intermetallic NbMoAl4 [#22]
functional: PBE
formation energy: -0.2 eV per atom